compound, symmetry, system, method, remark, result
InAl2N3, #36, O atom occupying a N lattice site, a hydrogen-like model (on r2SCAN's band mass), a hydrogen-like estimate, "defect's deepest level by HSE06, from the nearer band edge 0.04 eV; O's donor level below the conduction-band bottom, by HSE06 0.04 eV"
Li2BeSiO4, Pc, (010) surface, "G0W0@r2SCAN, with the vacuum from r2SCAN", -, electron affinity by G0W0 -0.61 eV; ionisation energy by G0W0 at the most stable face 9.18 eV
SrZnB2O5, #5, -, r2SCAN+rVV10, -, density 4.06 g/cm³; energy above competing phases 35 meV/atom; cohesive energy 6.04 eV/atom
Zn2SnGeN4, Pc, -, r2SCAN+rVV10, -, density 6.37 g/cm³; energy above competing phases 4 meV/atom; cohesive energy 4.01 eV/atom
Hg2SnSiP4, #82, interstitial Ag atom, DFT (r2SCAN), "sensitive to the k-mesh, may include the filling of a band, with the framework broken", binding energy of one added Ag atom -1.97 eV
KPt4Si4, #97, -, DFT (r2SCAN), -, formation energy -0.75 eV/atom
(100) Sb4Te3Se3 surface, #8, -, r2SCAN+rVV10, from the mean of two unlike faces, semilocal electron affinity 4.51 eV; semilocal ionisation energy 4.67 eV
Na2Zn3, #71, -, DFT (r2SCAN), -, magnetic moment 0.00 μB/atom
ZnHfN2, #156, -, DFT (r2SCAN), -, calculated band gap 2.64 eV
Pa15VN16, Im-3m, no spin, DFT (r2SCAN), -, density 13.17 g/cm³; cohesive energy 7.18 eV/atom; states at Fermi level 0.434 per eV per atom
In4As3P, #25, interstitial Mn atom, r2SCAN+rVV10, with one In atom pushed out of its site, volume that one added Mn atom takes up 17.0 Å³
Sr3MnTiO7, #107, neutral vacant O site, r2SCAN+U, -, change of the net moment by a vacancy 0.00 μB